Calculated properties

With BEEF-vdW, we obtain for orthorhombic Au3CuEu2Ge4 (C222, orthorhombic) a net moment of 1.38 μB per atom. With DFT-PBEsol, we obtain for rhombohedral MnPtTe (R3m, rhombohedral) (-1% axial strain in the [1-100] direction) a net moment of 0.00 μB per atom.